Simulation summary

the gas-phase dissociative electron attachment e⁻ + Sn(NMe2) → Sn + NMe2⁻ was studied in PBE0-D3(BJ)//ωB97X-D3(BJ) (remark: not checked against measurements; an atom's spin-orbit lowering may be too small), where its thermochemical threshold energy at 0 K equals 2.05 eV.
gaseous GeCp(OH)⁻ (doublet, rearranged, anion of: (cyclopentadienyl)(hydroxo)germanium) was studied in ωB97X-D3(BJ), where its shortest Ge-C distance equals 2.288 Å and its Ge-O distance equals 1.838 Å.
Within r2SCAN ΔSCF on r2SCAN+rVV10 geometries, a surface Si atom (bonded to 3 Si, and to N of the adsorbate; 0.4 Å below the adsorbate-free surface's top heavy atom; one of 3 alike) beside reacted Sn(NMe2)4 (split into C6H18N3Sn (on Si) and C2H6N (on Si)) on p(2×2) asymmetric-dimer reconstruction of clean Si(100) (adsorption density 0.85 nm⁻²) (remark: its lab check passed, but had no case like this; other products may be lower) is found to have a core-level Si 2p3/2 binding energy (from the vacuum level of the adsorbate-free surface, calibrated to one measured line) of 104.87 eV, a core-level Si 2p3/2 binding-energy shift (relative to the substrate's own line) of 0.63 eV, an initial-state part of the Si 2p3/2 shift (relative to the substrate's own line) of 0.48 eV and a final-state (screening) part of the Si 2p3/2 shift (relative to the substrate's own line) of 0.15 eV.
K on Hf's site in HfO2 [Pca21] was studied in DD-RSH-CAM (remark: a charge may not be stable), where its zero phonon line (electron capture at charge -2) equals 4.68 eV, its relaxation energy (electron capture at charge -2) equals 1.73 eV, its mean phonon energy (electron capture at charge -2) equals 63 meV, its lower bound on the Huang Rhys factor (electron capture at charge -2) equals 27.5, its classical barrier to nonradiative capture (electron capture at charge -2) equals 1.26 eV and its emission peak if radiative (electron capture at charge -2) equals 2.95 eV.